Calculations on 4Hb-TaS₂ (+1% (0001) biaxial strain, out-of-plane dimension fixed) with HSE06+D3(BJ) yield a lowest optical phonon at the zone centre (negative if imaginary) of 25.28 cm⁻¹.

With r²SCAN-L, we obtain for Ag₂AuZr [I4̄m2] a volume of 19 Å³ per atom.